DFT results

Compound; Space group; Case; Functional; Remark; Result
orthorhombic SrV3O7; Pmmn, orthorhombic; Cl_O (2-fold site), 1-in-28 replacement; N12; doubtful: it includes the strain energy of another functional's geometry; substitution energy 2.51 eV
cubic Cr4SnS8 (110) surface; F-43m, cubic; 10.6 Å thin film; r2SCAN; -; "mean distance to the nearest neighbour 2.332 Å; distance between the film's outermost nuclei 10.48 Å; shortest distance between two atoms 2.209 Å"